crystal & space group & case & theory & remark & result \\
\hline
CH2CHCH* → CHCHCH* + H* on Hf/N-terminated HfN(100) & - & - & rev-vdW-DF2 & the program warned about an electronic state & C-H distance in the transition state (breaking bond) 1.73 Å; magnitude of the transition state's imaginary frequency (rigid slab) 837 cm-1; net Bader charge on the adsorbate in the transition state -1.71 e; zero-point correction to the forward barrier -0.15 eV \\
MeCp adsorbed on Ir(111) & - & - & rev-vdW-DF2 & this method missed its lab check & formation energy (against CH4(g) and H2(g)) 4.09 eV \\
perovskite phase of SrTiO3 & - & I4cm film in (001) orientation, strained -3% along both in-plane directions & GGA-PBEsol & not checked against measurements & strain energy relative to the stress-free cell 80.9 meV per formula unit; mean in-plane stress (positive if tensile) -8.1 GPa \\
low-density amorphous InGaZnO4 (5.24 g/cm³) & - & Ga atom (bonded to 5 O; to 4 O without the defect; 2.52 Å from the defect) at an O vacancy (charge +2; the missing O was bonded to 2 Ga and 1 Zn; nearest metals Zn at 2.3 Å, Ga at 2.5 Å, Ga at 2.7 Å, In at 3.3 Å and Ga at 3.8 Å) & HSE06 on r2SCAN geometries & such values missed their lab check; a learned potential made the glass; includes a lasting rearrangement of the glass & quadrupole coupling C_Q of ⁷¹Ga 20.0 MHz \\
gaseous GeMe3(dmae) & - & name: (2-dimethylaminoethoxy)trimethylgermane & binary-encounter-Bethe (BEB) theory on Hartree-Fock orbitals with an ωB97M-V threshold & not checked against measurements & total electron-impact ionization cross section at 10 eV 0.283 Å²; total electron-impact ionization cross section at 12 eV 0.869 Å²; total electron-impact ionization cross section at 15 eV 2.69 Å²; total electron-impact ionization cross section at 20 eV 8.27 Å²; total electron-impact ionization cross section at 30 eV 16.8 Å²; total electron-impact ionization cross section at 50 eV 24.2 Å² \\
lithium metatantalate & R3c, #161 & LiNbO3 prototype, fully relaxed shear in the (0001)[1-100] slip system & r²SCAN & - & strain energy (at 15.8% shear strain) 58.0 meV/atom; strain energy (at 17.5% shear strain) 66.8 meV/atom \\
gas-phase dissociative electron attachment e⁻ + GeH(NMe2) → GeH + NMe2⁻ & - & - & PBE0-D3(BJ)//ωB97X-D3(BJ) & not checked against measurements & thermochemical threshold energy at 0 K 2.83 eV \\
MoOBr2* dissociation to MoOBr* + Br* over the hexagonal MoSi2(10-11) surface with Si termination & - & - & r2SCAN+rVV10//rev-vdW-DF2 & the same calculation in rev-vdW-DF2 missed its lab check & activation barrier from the adsorbed reactant 0.62 eV \\